formula & symmetry & functional & result \\
\hline
InSbS & Cm, #8 & TASK & average electron effective mass 0.28 m_0 \\
SiGe & P$\bar{4}$m2, #115 & HSE06 & cell parameter a 3.927 Å; length of lattice vector c 11.11 Å \\